{"compound": "amorphous InGaZnO4", "system": "Zn atom (neighbours O at 1.86, 1.88 and 1.91 Å; nearest metal Zn at 2.74 Å; 2.52 Å from the defect) at an O vacancy (charge +2; the missing O was bonded to 1 In, 1 Ga and 2 Zn; nearest metals Zn at 1.9 Å, Ga at 2.1 Å, Zn at 2.5 Å, In at 3.0 Å and Ga at 3.1 Å)", "method": "LAK ΔSCF on r2SCAN geometries", "remark": "not checked against measurements; a learned potential made the glass; without the cell's charged background, about 0.2 eV higher per unit of positive charge", "Zn 2p binding energy relative to the average for zinc in the defect-free film [eV]": 1.16}
{"compound": "amorphous multicomponent oxide with In, Ga and Zn cations in a mole ratio of 1:3:2", "system": "Zn atom (with a share of the trapped electrons; neighbours O at 1.92, 1.92 and 1.98 Å; nearest metal Ga at 2.51 Å; 4.36 Å from the defect) at an O vacancy holding one H (charge -1; as H on metal; the missing O was bonded to 2 In, 1 Ga and 1 Zn; nearest metals In at 2.0 Å, In at 2.2 Å, Ga at 2.2 Å, Zn at 2.3 Å and Ga at 3.5 Å)", "method": "r2SCAN ΔSCF", "remark": "not checked against measurements; a learned potential made the glass; metals trap two of the electrons, and in HSE06 such forms are almost never as stable as charge +1; without the cell's charged background, about 0.2 eV higher per unit of positive charge", "Zn 2p binding energy relative to the average for zinc in the defect-free film [eV]": 0.25}
{"compound": "indium zinc oxide (amorphous, 1 In per 5 Zn)", "system": "Zn atom (neighbours O at 1.92, 1.98 and 2.00 Å; H at 1.71 Å; nearest metal Zn at 2.85 Å; 1.71 Å from the defect) at an O vacancy holding one H (charge +1; as H on metal; the missing O was bonded to 4 Zn; nearest metals Zn at 1.8 Å, Zn at 1.8 Å, Zn at 2.4 Å, Zn at 2.9 Å and Zn at 3.1 Å)", "method": "LAK ΔSCF on r2SCAN geometries", "remark": "not checked against measurements; a learned potential made the glass; without the cell's charged background, about 0.2 eV higher per unit of positive charge", "Zn 2p binding energy relative to the average for zinc in the defect-free film [eV]": -0.03}
{"compound": "gallium zinc oxide (amorphous, 1 Ga per 5 Zn)", "system": "Zn atom (with a share of the trapped electrons; neighbours O at 2.07, 2.17 and 2.21 Å; H at 1.74 Å; nearest metal Zn at 2.43 Å; 1.69 Å from the defect) at an O vacancy holding one H (charge -1; as H on metal; the missing O was bonded to 4 Zn; nearest metals Zn at 1.7 Å, Zn at 2.1 Å, Zn at 2.2 Å, Zn at 2.7 Å and Ga at 3.1 Å)", "method": "r2SCAN ΔSCF", "remark": "not checked against measurements; a learned potential made the glass; it may ionize in a larger cell; metals trap two of the electrons, and in HSE06 such forms are almost never as stable as charge +1; without the cell's charged background, about 0.2 eV higher per unit of positive charge", "Zn 2p binding energy relative to the average for zinc in the defect-free film [eV]": -0.14}